We ran r2SCAN+rVV10 on Cs2SiP2 in #72 and found that its theoretical direct gap Eg^dir is 1.83 eV. When CaMg2P2 in P-3m1 is calculated with HSE06, the theoretical direct gap Eg^dir is 3.19 eV. When SnF3 in #148 is calculated with HSE06, the theoretical direct gap Eg^dir is 4.71 eV. When RbKSn2O3 in R-3m is calculated with HSE06, the theoretical direct gap Eg^dir is 1.73 eV, the density is 4.31 g/cc and the E_hull (compound itself excluded from the hull) is 8 meV per atom. We ran HSE06 on beta-GeS2 in #14 and found that its theoretical direct gap Eg^dir is 3.47 eV. We ran HSE06 on CsRbNa2O4 in #164 and found that its theoretical direct gap Eg^dir is 3.23 eV. When BiSrNaF6 in #143 is calculated with LDA, the theoretical direct gap Eg^dir is 5.37 eV. We ran HSE06 on Rb4PtZnO2 in C2/m and found that its theoretical direct gap Eg^dir is 2.19 eV. We ran HSE06 on Cu2RbCsO2 in #38 and found that its theoretical direct gap Eg^dir is 2.29 eV. When ZnYPS in #156 is calculated with r²SCAN, the theoretical direct gap Eg^dir is 2.29 eV. We ran HSE06 on NbSeI in #216 and found that its theoretical direct gap Eg^dir is 1.22 eV. When HgS (P3221) is measured, the band gap is 2.0 eV (α (cinnabar, hexagonal)). When cinnabar (HgS) in #154 is calculated with HSE06, the theoretical direct gap Eg^dir is 2.55 eV. We ran HSE06+D3 on KC2N3 in #12 and found that its theoretical direct gap Eg^dir is 4.48 eV and its density is 2.23 g/cc. We ran HSE06 on V2NaKO6 in #148 and found that its theoretical direct gap Eg^dir is 4.09 eV. We ran optB86b-vdW on TaI2Cl2 in #71 and found that its theoretical direct gap Eg^dir is 1.03 eV. We ran HSE06 on Sc2Te3 in #70 and found that its theoretical direct gap Eg^dir is 0.60 eV and its theoretical band gap with SOC is 0.25 eV.